Compound & Symmetry & Case & Functional & Remark & Result \\
\hline
MgZn3Se4 & P-43m & P on Zn's site, an ordered alloy & r2SCAN with HSE06 band edges & such peaks were too low in GaN & photoluminescence peak energy for radiative recombination of a valence-band hole with the defect in charge state 0 0.69 eV \\
YAl3N4 & Cm & Bi on Y's site, an ordered alloy & r2SCAN with HSE06 band edges & such peaks were too low in GaN & peak photon energy emitted if electron capture by the +2 charge state is radiative 1.40 eV \\